amorphous-phase La$_{2}$Si$_{2}$O$_{7}$, reaction La-O + HCl → La-Cl + H-O of one molecule with one La-O bond, at one 2.16 Å bond picked for a low product, with the attacked La bonded to 6 O, and the leaving O to 3 La at angles of 127° and 138° to the bond; PBE0-D3(BJ) on r²SCAN+rVV10 geometries (remark: a learned potential made the glass; the molecule falls apart with no barrier; the attacked bond doesn't fully break); calculated zone-center band gap of the reacted supercell 6.73 eV
reduced-density amorphous SiO$_{2}$, reaction Si-O + H2 → Si-H + H-O of one molecule with one Si-O bond, at one 1.64 Å bond picked for a low product, with the attacked Si bonded to 4 O, and the leaving O to 2 Si at an angle of 134° to the bond; r²SCAN+rVV10 (remark: the glass is a bond-switching model); calculated E$_{g}$(Γ) before the molecule arrives 6.38 eV; calculated Γ-point electronic gap of the cell in the initial state (molecule in place, not yet reacted) 6.42 eV; calculated HOMO–LUMO gap of the transition-state cell at Γ 6.03 eV; calculated zone-center band gap of the reacted supercell 6.45 eV
amorphous-phase Hf$_{2}$Si$_{2}$O$_{5}$N$_{2}$, reaction Si-N + HCl → Si-Cl + H-N of one molecule with one Si-N bond, at one 1.78 Å bond picked for a low product and as typical, with the attacked Si bonded to 3 O and 1 N, and the leaving N to 3 Si at angles of 116° and 120° to the bond; PBE0-D3(BJ) on r²SCAN+rVV10 geometries (remark: a learned potential made the glass; the molecule falls apart with no barrier); calculated zone-center band gap of the reacted supercell 4.92 eV
amorphous Si$_{28}$B$_{6}$P$_{4}$O$_{75}$ (BPSG, 3 B : 2 P : 14 Si), reaction P-O + HBr → P-Br + H-O of one molecule with one P-O bond, at one 1.56 Å bond picked for a low transition state, with the attacked P bonded to 4 O, and the leaving O to 1 B and 1 P at an angle of 110° to the bond; PBE0-D3(BJ) on r²SCAN+rVV10 geometries (remark: the glass is a bond-switching model; the molecule is no longer intact at the start); calculated Γ-point electronic gap of the cell in the initial state (molecule in place, not yet reacted) 6.24 eV
amorphous-phase SrTiO$_{3}$, reaction Ti-O + HF → Ti-F + H-O of one molecule with one Ti-O bond, at one 1.8 Å bond picked as typical, with the attacked Ti bonded to 4 O, and the leaving O to 1 Ti and 3 Sr at angles of 109°, 114° and 124° to the bond; r²SCAN+rVV10 (remark: a learned potential made the glass); calculated E$_{g}$(Γ) before the molecule arrives 3.28 eV
amorphous-phase GeS$_{2}$, reaction Ge-S + HBr → Ge-Br + H-S of one molecule with one Ge-S bond, at one 2.22 Å bond picked as typical, with the attacked Ge bonded to 4 S, and the leaving S to 2 Ge at an angle of 106° to the bond; PBE0-D3(BJ) on r²SCAN+rVV10 geometries (remark: a learned potential made the glass; the highest of 2 saddles); calculated HOMO–LUMO gap of the transition-state cell at Γ 3.01 eV
OSG network (SiCOH) of composition Si$_{32}$C$_{16}$O$_{48}$H$_{32}$ whose bridging units are 25% CH$_{2}$, reaction Si-C + HBr → Si-Br + H-C of one molecule with one Si-C bond, at one 1.87 Å bond picked for a low transition state, with the attacked Si bonded to 2 O and 2 C, and the leaving C to 2 H and 2 Si at angles of 109°, 110° and 111° to the bond; PBE0-D3(BJ) on r²SCAN+rVV10 geometries (remark: the glass is a bond-switching model); calculated E$_{g}$(Γ) before the molecule arrives 7.17 eV; calculated Γ-point electronic gap of the cell in the initial state (molecule in place, not yet reacted) 7.26 eV; calculated zone-center band gap of the reacted supercell 7.15 eV
amorphous ZrSiO4, reaction Si-O + NH3 → Si-NH2 + H-O of one molecule with one Si-O bond, at one 1.67 Å bond picked for a low transition state, with the attacked Si bonded to 4 O, and the leaving O to 1 Si and 2 Zr at angles of 98° and 105° to the bond; PBE0-D3(BJ) on r²SCAN+rVV10 geometries (remark: a learned potential made the glass; a higher saddle may lie on the way); calculated HOMO–LUMO gap of the transition-state cell at Γ 6.08 eV
fluorosilicate glass (SiOF) with 7 atomic percent fluorine (model composition Si$_{36}$F$_{8}$O$_{68}$), reaction Si-F + H2S → Si-SH + HF of one molecule with one Si-F bond, at one 1.58 Å bond picked for a low transition state, with the attacked Si bonded to 1 F and 3 O, and the leaving F to 1 Si; r²SCAN+rVV10 (remark: the glass is a bond-switching model); calculated E$_{g}$(Γ) before the molecule arrives 6.45 eV; calculated Γ-point electronic gap of the cell in the initial state (molecule in place, not yet reacted) 4.40 eV; calculated HOMO–LUMO gap of the transition-state cell at Γ 6.06 eV; calculated zone-center band gap of the reacted supercell 4.89 eV
amorphous-phase Al$_{3}$O$_{3}$N, reaction Al-N + H2 → Al-H + H-N of one molecule with one Al-N bond, at one 1.85 Å bond picked as typical, with the attacked Al bonded to 2 O and 2 N, and the leaving N to 4 Al at angles of 85°, 107° and 125° to the bond; PBE0-D3(BJ) on r²SCAN+rVV10 geometries (remark: a learned potential made the glass; the attacked bond doesn't fully break); calculated HOMO–LUMO gap of the transition-state cell at Γ 5.46 eV; calculated zone-center band gap of the reacted supercell 5.42 eV
amorphous-phase HfAl$_{2}$O$_{5}$, reaction Hf-O + H2 → Hf-H + H-O of one molecule with one Hf-O bond, at one 1.93 Å bond picked for a low transition state, with the attacked Hf bonded to 7 O, and the leaving O to 2 Hf at an angle of 150° to the bond; PBE0-D3(BJ) on r²SCAN+rVV10 geometries (remark: a learned potential made the glass); calculated E$_{g}$(Γ) before the molecule arrives 6.57 eV; calculated Γ-point electronic gap of the cell in the initial state (molecule in place, not yet reacted) 6.53 eV
amorphous Y2Si2O7, reaction Si-O + NH3 → Si-NH2 + H-O of one molecule with one Si-O bond, at one 1.61 Å bond picked for a low transition state, with the attacked Si bonded to 4 O, and the leaving O to 1 Si and 2 Y at angles of 88° and 141° to the bond; PBE0-D3(BJ) on r²SCAN+rVV10 geometries (remark: a learned potential made the glass); calculated E$_{g}$(Γ) before the molecule arrives 6.71 eV; calculated Γ-point electronic gap of the cell in the initial state (molecule in place, not yet reacted) 6.74 eV